Within r²SCAN+rVV10, AsIMg₄Te₂ (I4̄2m) is found to have an atomic volume of 32.3 Å³/atom.
the (100) CuO₉Sr₅ surface (P2/c) was studied in r²SCAN+U+rVV10, where its γ_surf equals 0.61 J m-2.
Al₆CoGa₂ (P6̄2m) was studied in r²SCAN, where its density ρ equals 4.27 g/cm³, its decomposition energy ΔE_d (compound minus competing phases) equals 55 meV per atom, its E_coh per atom equals 3.67 eV atom⁻¹ and its D(E_F) equals 0.26 per eV per atom.
Ti2Ni3Sb3 (Imm2) was studied in r²SCAN, where its magnetic moment equals 0.00 μB/atom.
Within r²SCAN+rVV10, a neutral Ba-site vacancy in Ba₂H₄Pd (I4/mmm) (Ba-rich) is found to have a formation energy of 3.79 eV.
Ca₃O₆Si (C2/c) was studied in r²SCAN+rVV10, where its density ρ equals 3.14 g/cm³, its decomposition energy ΔE_d (compound minus competing phases) equals 38 meV per atom and its E_coh per atom equals 5.83 eV atom⁻¹.
Within r²SCAN, Ag13Ta12N11 (P-6m2) is found to have a ΔH_f of -0.78 eV atom⁻¹.
the (111) CrB-type SiZr surface was studied in r²SCAN (remark: on (111), nearest to Si and Zr), where its adsorption energy ΔE_ads of CH₄ dissociated into neighboring fragments, calculated with r2SCAN equals 0.45 eV.